Relaxed structures from a DFT study of interstitial O near the interface of amorphous Al2O3 on amorphous InGaZn4O7

They can include metastable forms and reference structures, such as a clean host or a free molecule. Learned potentials proposed many of the starting structures, and made any amorphous part.

A periodic cell (Al104Ga22In22O311Zn88), relaxed in HSE06:
547
Lattice="11 11 0 -11 11 0 0 0 25.5228" pbc="T T T"
Zn 3.564 4.397 0.023
Al -7.383 12.345 0.028
Al 3.623 12.347 0.03
Zn 3.577 15.393 0.042
Zn 0.559 1.346 0.166
O -2.438 7.756 0.154
Zn 0.559 12.34 0.185
O -5.487 14.887 0.151
O 5.527 14.891 0.164
O -2.431 18.765 0.162
Al -0.307 4.59 0.328
Al -0.308 15.59 0.334
Zn 2.229 6.987 0.372
Zn -0.481 7.909 0.418
Zn -5.901 8.631 0.359
Zn 5.09 8.643 0.356
Zn 2.249 17.969 0.351
Zn -0.477 18.911 0.429
Ga -4.351 11.499 0.463
Ga 6.649 11.502 0.494
O -3.995 9.73 0.551
O 7.01 9.734 0.56
In -3.424 5.821 0.658
In -3.418 16.833 0.655
O -7.791 8.841 0.763
O 3.205 8.846 0.765
O 3.003 5.615 1.412
O -4.984 7.198 1.412
O 6.016 7.212 1.399
Zn -2.377 13.282 1.411
Zn 8.623 13.305 1.405
O 3.007 16.62 1.425
O -7.047 12.853 1.686
O 3.973 12.861 1.687
O -0.559 1.56 1.81
O -0.558 12.557 1.826
O -3.22 3.987 2.061
O -0.118 4.478 2.111
O 0.887 7.596 2.085
In -3.238 8.451 2.086
In 7.749 8.454 2.098
O -4.154 12.376 2.058
O 6.881 12.365 2.098
O -3.214 14.974 2.051
O -0.124 15.486 2.12
O 0.883 18.608 2.104
In -5.275 14.219 2.236
In 5.729 14.198 2.261
Zn -6.529 6.53 2.385
Zn 4.465 6.542 2.358
O -2.325 6.591 2.539
O -2.356 17.583 2.537
Zn 1.381 5.695 2.575
Zn -8.604 8.9 2.602
Zn 2.375 8.906 2.615
Zn 1.374 16.709 2.572
Zn -0.231 10.898 2.802
Zn 10.708 10.896 2.759
O -1.442 9.371 2.905
O -1.453 20.352 2.927
O -9.32 10.679 3.04
O 1.713 10.693 3.007
Ga -7.942 11.965 3.045
Ga 3.073 11.966 3.047
Zn 0.349 13.794 3.146
Zn 0.342 2.791 3.15
O 4.896 4.906 3.286
O 4.873 15.873 3.304
Zn -0.5 7.702 3.524
Zn -0.493 18.703 3.55
In -2.042 4.833 3.635
O -7.181 7.927 3.637
O 3.81 7.921 3.617
O -4.035 9.569 3.604
O 6.967 9.589 3.622
In -2.055 15.824 3.626
O 2.181 2.439 3.804
Zn -4.739 11.647 3.776
O 2.194 13.459 3.786
O -6.62 10.998 3.859
O 4.423 11.03 3.85
Zn 6.328 11.655 3.857
O -5.508 13.576 4.324
O 1.995 5.443 4.439
Zn 5.294 8.96 4.437
O 5.577 13.551 4.362
O 1.974 16.479 4.447
Zn -5.653 8.913 4.468
Ga -2.34 10.027 4.532
In 3.495 3.835 4.611
Ga 8.648 10.006 4.576
In 3.44 14.867 4.644
O -0.782 3.391 4.681
O -0.781 14.383 4.69
Zn -5.229 5.7 4.823
O 0.942 8.367 4.849
O -0.685 11.147 4.779
O 10.276 11.161 4.759
Zn -5.24 16.747 4.816
O 0.926 19.385 4.893
O -1.004 6.294 5.009
O -1.023 17.289 4.999
Zn 2.626 7.303 5.072
Zn -9.965 10.335 5.106
O -3.265 11.549 5.12
Zn 2.617 18.332 5.086
O -3.4 5.034 5.28
Zn 0.999 10.299 5.287
O -3.415 16.024 5.271
O 7.684 11.411 5.363
O -4.669 7.354 5.563
O 6.36 7.382 5.559
In 0.418 4.816 5.723
O -2.073 8.62 5.705
Zn 4.274 11.479 5.734
In 0.401 15.835 5.73
O -2.06 19.612 5.738
Zn -6.783 11.385 5.755
Zn -1.549 12.608 5.846
Ga -2.884 6.877 5.901
Zn 9.423 12.537 5.929
Ga -2.87 17.859 5.895
O 4.651 4.672 6.079
O 4.654 15.64 6.087
O 5.089 9.74 6.204
O -5.701 9.795 6.225
O -8.631 11.157 6.242
O 2.427 11.237 6.224
In 6.46 14.223 6.186
In -4.579 14.253 6.169
In -0.265 7.912 6.565
In -0.268 18.935 6.611
O 1.807 3.563 6.69
Zn -4.282 11.074 6.711
O 1.824 14.593 6.664
O 3.259 7.729 6.846
O -7.733 7.779 6.854
Zn 6.64 10.792 6.917
Zn 1.521 1.644 7.046
O -5.74 12.537 6.958
O 5.396 12.457 7.029
Zn 1.525 12.673 7.049
O -2.856 13.41 7.088
O 8.195 13.458 7.145
Zn 5.341 8.119 7.232
Zn -5.685 8.159 7.23
O 0.579 6.149 7.41
O 0.725 9.487 7.423
Zn 2.79 9.585 7.442
O 0.586 17.159 7.408
Zn -8.337 9.573 7.549
O -0.303 1.455 7.603
O -0.303 12.485 7.583
O 0.693 20.396 7.624
O -2.217 6.908 7.71
O -2.237 17.911 7.709
Zn 4.699 5.082 7.987
Zn 4.709 16.149 7.966
Zn 2.344 6.774 8.225
O -4.742 14.987 8.215
O 6.265 15.054 8.194
Zn 2.339 17.8 8.233
O 6.776 9.621 8.448
O -3.54 10.767 8.433
Ga 1.982 3.823 8.538
O 5.618 6.73 8.534
O -5.379 6.795 8.542
Zn -1.355 13.84 8.505
Ga 1.99 14.854 8.522
Zn -1.301 2.842 8.553
Zn 0.04 10.833 8.627
Zn -6.769 12.155 8.568
Zn 4.247 12.184 8.578
Zn 0.01 21.838 8.683
O -4.152 9.471 8.763
Zn -4.038 13.236 8.777
Zn 6.995 13.369 8.805
Zn -3.69 16.589 8.838
Zn -3.692 5.618 8.869
Zn -0.722 5.676 8.932
O -7.164 10.277 8.94
O 3.857 10.297 8.919
O -8.448 13.106 8.912
O 2.581 13.14 8.888
Zn -0.724 16.709 8.957
O 3.122 5.122 9.12
In 8.348 8.491 9.136
O 3.141 16.139 9.105
In -2.422 8.351 9.308
O -2.188 15.46 9.321
O 0.41 4.011 9.437
O -2.199 4.456 9.351
O 0.429 15.033 9.429
O 9.481 10.123 9.727
O 2.282 7.772 9.818
O -1.364 10.043 9.788
O 5.691 12.405 9.935
O 2.368 18.728 9.871
O -5.389 12.401 9.977
Zn 5.707 10.224 10.084
O -2.446 13.039 10.063
O 8.559 13.037 10.089
O -0.617 7.133 10.238
O 1.214 10.992 10.226
Zn -5.351 10.305 10.287
O -9.836 10.966 10.284
O -0.549 18.122 10.269
Zn -5.457 7.3 10.414
Zn 5.547 7.255 10.399
O -3.452 18.074 10.41
O -3.467 6.995 10.476
In -8.171 9.602 10.717
In 2.858 9.611 10.677
Ga -2.442 11.325 10.717
Ga 8.542 11.369 10.843
Ga 1.038 7.288 11.043
In -8.848 12.686 10.996
In 2.168 12.709 10.974
Ga -2.569 3.674 11.12
Ga -2.577 14.663 11.093
Ga 1.088 18.253 11.068
Zn 3.452 5.119 11.245
O 4.754 8.818 11.226
Zn 3.473 16.113 11.228
O -6.26 8.833 11.289
Zn 0.413 4.391 11.404
Zn -0.133 10.069 11.44
O -3.817 10.443 11.445
O 7.147 10.397 11.395
Ga -5.61 13.5 11.413
Ga 5.409 13.465 11.4
O -4.39 14.9 11.362
O 6.612 14.884 11.365
Zn 0.408 15.392 11.388
Zn -0.234 20.962 11.417
O -7.316 14.198 11.526
O 3.712 14.187 11.495
Zn -2.013 17.946 11.734
Zn -2.063 6.905 11.842
O -7.514 11.305 11.839
O 3.487 11.31 11.818
O -1.405 15.923 11.836
O -1.393 4.925 11.869
O 1.68 5.8 12.03
O -6.054 6.142 11.952
O 4.944 6.138 11.952
O 1.19 8.818 12.044
O 1.189 19.802 12.05
O -1.248 11.435 12.137
O 1.708 16.765 12.058
O 0.721 2.646 12.164
O 9.769 11.414 12.192
O 0.727 13.644 12.15
O -1.613 8.609 12.701
O -1.596 19.644 12.658
Zn -4.545 5.283 12.787
Zn -4.527 16.296 12.787
O -2.537 2.637 12.905
O -2.535 13.663 12.909
Zn -6.26 7.831 13.015
Zn 4.729 7.849 12.98
Zn 7.746 9.581 13.036
Ga -0.814 1.959 13.133
Zn -3.201 9.634 13.062
O 5.623 12.633 13.142
Ga -0.824 12.957 13.099
O -5.382 12.649 13.151
Al -6.886 11.539 13.442
Al 4.109 11.535 13.421
O -2.998 17.235 13.62
O -3.009 6.205 13.652
Zn 0.02 8.575 13.7
Zn 0.021 19.574 13.706
Zn -1.337 5.255 13.833
Zn -1.339 16.266 13.793
O 3.003 7.54 13.887
O 3.006 18.534 13.897
Al 2 6.083 14.047
Al 2.007 17.07 14.039
O -4.66 8.322 14.131
O 6.338 8.328 14.107
Ga -3.885 13.428 14.123
Ga 7.112 13.415 14.125
Zn 4.301 14.247 14.09
Zn -6.7 14.26 14.091
Zn 1.556 2.695 14.162
O 2.716 4.442 14.234
O 0.219 6.665 14.244
Zn 1.545 13.699 14.15
O 2.73 15.434 14.24
O 0.227 17.669 14.244
O 4.224 9.991 14.344
O -7.824 12.668 14.299
O 3.167 12.663 14.275
O -4.82 15.073 14.349
O 6.18 15.059 14.35
O 0.198 1.235 14.425
O -0.45 3.72 14.416
O -6.775 9.992 14.36
O 0.173 12.238 14.408
O -0.43 14.75 14.405
O -3.791 10.643 14.637
O 7.213 10.639 14.62
O 1.235 9.632 14.842
O 1.239 20.625 14.855
Al -3.432 7.316 14.992
Al -8.144 8.921 14.96
Al 2.853 8.927 14.952
Al -3.436 18.315 14.976
Al -5.209 9.757 15.267
Al 5.789 9.764 15.258
Al -10.63 11 15.573
Al 0.361 11.006 15.558
O -3.205 12.894 15.78
O 7.798 12.885 15.777
O -1.958 7.822 15.864
O -1.971 18.831 15.851
O 4.336 5.691 16.016
O 1.816 6.014 16.001
O -1.29 10.425 15.971
O 9.715 10.423 15.973
Al -2.877 11.188 16.003
Al 8.126 11.178 15.992
O 4.349 16.688 16.02
O 1.827 17.007 16
Al -0.236 3.778 16.132
Al 0.179 6.714 16.068
Al -0.23 14.789 16.123
Al -5.111 15.781 16.063
Al 5.894 15.771 16.065
Al 0.197 17.71 16.064
Al 2.956 4.443 16.154
O -6.414 14.247 16.17
O 4.584 14.238 16.168
Al 2.964 15.436 16.152
O -4.203 17.382 16.23
O 1.496 3.261 16.274
O -4.177 6.368 16.253
O 1.498 14.258 16.269
O -0.906 5.42 16.593
O -7.821 8.408 16.603
O 3.177 8.419 16.596
O -5.671 11.164 16.57
O 5.326 11.164 16.562
O -0.892 16.429 16.602
O -4.64 8.898 16.715
O 6.356 8.902 16.704
O -3.609 4.15 16.983
Al -1.27 8.968 16.978
O -3.605 15.168 16.982
Al -1.274 19.961 16.974
O 0.329 8.193 17.077
O -10.091 11.545 17.072
O 0.908 11.547 17.055
Al -6.16 12.785 17.121
Al 4.838 12.781 17.122
O 0.327 19.188 17.076
O -1.151 2.872 17.256
O -1.152 13.89 17.251
Al 3.503 6.493 17.412
Al 3.503 17.491 17.41
Al 1.619 2.004 17.543
Al -2.472 5.376 17.539
Al 1.619 13.002 17.537
Al -3.037 13.549 17.529
Al 7.96 13.534 17.532
Al -2.447 16.368 17.55
O -3.266 11.007 17.741
O 7.733 11.01 17.735
Al -4.587 7.459 17.808
Al 6.415 7.456 17.792
Al 1.919 8.655 17.836
Al 1.917 19.646 17.841
O 3.062 4.733 17.939
O 3.068 15.726 17.938
Al -4.921 10.246 17.986
Al 6.077 10.243 17.98
O -7.715 12.535 17.95
O 3.284 12.533 17.951
O -4.831 13.345 18.211
O 6.164 13.337 18.214
O -5.987 6.564 18.444
O 5.018 6.561 18.438
O -3.229 6.6 18.582
O 2.417 7.201 18.63
O -3.223 17.599 18.566
O 2.411 18.189 18.631
O -1.516 9.434 18.675
O -1.519 20.433 18.672
O -8.785 10.032 18.843
O 2.21 10.04 18.843
O 1.09 2.947 18.934
O 1.091 13.942 18.93
Al -0.81 3.077 19.105
O -1.84 4.578 19.093
O -5.019 8.823 19.087
O 5.983 8.819 19.079
O -2.209 12.901 19.087
O 8.784 12.899 19.095
Al -0.803 14.077 19.106
O -1.835 15.578 19.105
Al -2.061 11.141 19.242
Al 8.937 11.139 19.24
O -5.914 11.135 19.328
O 5.085 11.129 19.326
Al -7.673 11.336 19.252
Al 3.326 11.338 19.256
Al 2.507 4.189 19.492
Al 2.507 15.184 19.489
Al -5.261 14.103 19.723
Al 5.735 14.099 19.724
O -4.554 4.692 20.058
O 1.136 5.298 20.074
Al -5.813 5.931 20.082
Al 5.189 5.935 20.078
Al -0.993 8.505 20.066
O -7.056 14.113 20.105
O 3.94 14.109 20.11
O -4.551 15.696 20.057
O 1.137 16.289 20.078
O 0.729 19.411 20.149
Al -0.996 19.508 20.065
Al -2.819 5.627 20.152
O 0.733 8.414 20.153
Al -2.823 16.631 20.153
Al 2.029 6.961 20.336
O -0.326 11.255 20.262
O 10.672 11.253 20.262
Al 2.028 17.954 20.338
Al -9.823 10.145 20.423
Al 1.178 10.148 20.426
O -1.662 6.996 20.465
O -1.674 18.003 20.464
O 3.571 5.58 20.637
Al -5.958 8.64 20.573
Al 5.046 8.643 20.57
O -3.245 10.81 20.558
O 7.755 10.807 20.558
O 3.568 16.578 20.642
O -8.558 11.42 20.787
O 2.446 11.42 20.793
O -0.474 3.031 20.943
Al -4.895 11.346 20.861
Al 6.105 11.345 20.858
O -0.468 14.028 20.945
O -7.685 8.331 20.978
O 3.319 8.332 20.977
O -5.096 13.07 21.146
O 5.9 13.067 21.147
O -5.147 7.155 21.191
O 5.858 7.157 21.189
Al 0.567 4.362 21.42
Al 0.572 15.357 21.428
O -1.479 9.189 21.642
O -1.478 20.19 21.645
Al -0.256 1.429 21.664
O -5.702 9.987 21.657
O 5.3 9.988 21.657
Al -0.25 12.427 21.667
Al -6.743 13.633 21.843
Al 4.256 13.632 21.849
O 2.186 3.761 22.035
O -2.627 5.55 22.021
O 2.19 14.762 22.049
O -2.624 16.552 22.022
O 1.84 6.641 22.137
O 1.837 17.638 22.14
Al -1.969 7.297 22.186
Al -2.59 10.488 22.222
Al 8.409 10.49 22.224
Al -1.971 18.299 22.187
O -10.053 10.077 22.358
O 0.945 10.083 22.36
Al 3.284 5.335 22.502
O -1.762 12.128 22.517
O 9.236 12.13 22.52
Al 3.284 16.333 22.509
Al -8.653 11.321 22.576
Al 2.348 11.322 22.584
Al -8.019 8.064 22.744
Al 2.986 8.064 22.745
O -7.044 12.149 22.763
O 3.958 12.15 22.773
O -6.286 15.08 22.815
O 4.715 15.079 22.82
O 1.066 1.619 22.927
O 1.068 12.623 22.933
O -0.215 4.819 22.956
O -3.366 7.934 22.999
O 7.636 7.936 23.005
O -4.16 11.325 22.989
O 6.841 11.324 22.99
O -0.213 15.816 22.962
Al -5.023 7.214 23.078
Al 5.979 7.216 23.079
O -6.786 6.822 23.162
O 4.218 6.821 23.159
Al -2.043 4.588 23.338
O -0.56 7.494 23.265
Al -2.043 15.591 23.34
O -0.561 18.493 23.267
Al -0.382 9.309 23.365
Al -5.935 10.564 23.375
Al 5.07 10.566 23.379
O -3.44 14.384 23.396
O 7.559 14.382 23.396
Al -0.383 20.308 23.365
O -7.743 9.846 23.476
O 3.26 9.844 23.476
Al -3.096 12.664 23.534
Al 7.9 12.662 23.541
Al 0.824 6.359 23.648
Al 0.82 17.357 23.651
Al 1.646 3.27 23.76
Al 1.649 14.269 23.774
O -2.034 9.945 23.886
O 8.968 9.949 23.888
Al -4.955 15.22 23.993
Al 6.046 15.218 23.998
O 2.277 5.088 24.076
O -5.246 8.864 24.075
O 5.758 8.869 24.078
O 2.28 16.094 24.089
O -4.458 5.878 24.208
O 1.943 7.867 24.213
O -4.455 16.878 24.207
O 1.94 18.87 24.212
Al -3.299 8.887 24.538
Al 7.703 8.893 24.545
O -7.991 13.734 24.757
O 3.018 13.741 24.765
Al -8.879 9.57 24.993
Al 2.122 9.571 24.993
O 0.391 3.17 25.082
O -1.921 4.742 25.119
O 0.302 9.535 25.074
O -5.957 11.411 25.064
O 5.052 11.411 25.075
O 0.397 14.17 25.098
O -1.918 15.749 25.119
O 0.301 20.536 25.076
O -2.968 12.471 25.254
O 8.018 12.478 25.263
O 0.345 6.156 25.412
O 0.349 17.159 25.422
O -8.827 11.318 25.491
O 2.177 11.324 25.475
